1T-TaTe2 (P-3m1), isolated sheet, 1-layer
functional: r²SCAN+D3(BJ)
cleaving energy: 0.4 J m⁻²

In2Ga4Te5Se (Cm), sheet, 2 layers
functional: rVV10
cleaving energy: 0.3 J m⁻²